Computed values

1. CaNi2F6 [P-31m]: r2SCAN shear modulus 34 GPa, Young's modulus 90 GPa
2. Ti4N [C2/m]: r2SCAN shear modulus 91 GPa, Young's modulus 227 GPa
3. rhombohedral Ca2Zn6Al [R-3m]: r²SCAN+rVV10 shear modulus 44 GPa, Young's modulus 108 GPa
4. monoclinic CuZr32Te31 [Cm]: r2SCAN shear modulus 47 GPa, Young's modulus 119 GPa